Crystal; Case; Theory; Number of H-bonds accepted from outer-shell waters
[VO(C6H5O2)(OH)(H2O)2]⁺(aq); "octahedral, singlet, ligand bound by 1 phenolic O and 1 phenolic OH, protonated at coordinated phenolic O; ligand, in any protonation state: catecholate"; B3LYP-D4/C-PCM with 12 explicit outer waters; 1